Computed values

HSE06 hybrid DFT gives CaNiSn (space group No. 129) (+2% uniaxial strain along [001]) a calculated band gap of 0.00 eV.
DFT (PBEsol) predicts that L12 LuPd3 has an elastic constant C44 of 89.42 GPa, a Poisson's ratio (Hill average) of 0.313, a longitudinal speed of sound in a polycrystal of 4.426 km/s, a transverse speed of sound in a polycrystal of 2.310 km/s and an elastic Debye temperature of 303.9 K.
HSE06+BSE predicts that SnTiCl6 (space group No. 225) has a binding energy of the lowest direct exciton of 0.615 eV.
PET-OMat-S (machine-learned potential) gives BaYCu2Pb2 (space group No. 164) (remark: without LO-TO splitting) a highest zone-center phonon frequency of 154 cm⁻¹.
DFT (PBEsol) gives monoclinic silver carbonate (+2% uniaxial strain along [001]) (remark: doubtful: it relaxed to a cell whose proportions differ from the given one's by over 8%) a hole mass (harmonic mean over directions) of 1.065 m_e, an energy relative to the unstrained cell of 0.428 meV/atom and a uniaxial stress, positive in tension of 0.672 GPa.
DFT (PBEsol) predicts that Mo2Ru7Co3 (space group Pm) has a lattice constant a of 4.601 Å, a lattice constant b of 2.665 Å, a lattice constant c of 12.58 Å, a density of 11.59 g/cm³, a mean distance to the nearest neighbour of 2.572 Å and a β of the conventional cell of 90.14 °.
r2SCAN+D3(BJ) gives Br3F (space group No. 36) (at 4 GPa) a hole mass (harmonic mean over directions) of 1.409 m_e.
HSE06 hybrid DFT predicts that Pb5Se4Te (space group P-6m2) has a calculated smallest direct gap of 1.225 eV.
r2SCAN meta-GGA predicts that Fe5Al4Si (space group No. 123) (remark: doubtful: it includes the strain energy of another functional's geometry) has a formation energy of -0.16 eV per atom.
DFT-LDA predicts that Mn2FeCoC4 (space group No. 82) has a density of states within about 0.2 eV of the Fermi level of 0.515 states/eV per atom, a spin polarisation near the Fermi level of -79.02 % and a largest spin moment on one atom of 0.545 μB.
rVV10 predicts that CO2 (carbon dioxide) (space group No. 60) (at 4.5 GPa) has a mean electron effective mass of 0.80 electron masses.
G0W0+BSE predicts that POCl3 (space group Pmn21) has a binding energy of the lowest direct exciton of 3.024 eV, an energy of the lowest bright exciton of 7.181 eV, an onset of strong absorption (10 per μm) of 7.044 eV, a reflectance at 589 nm of 4.421 % and a refractive index at 589 nm of 1.532.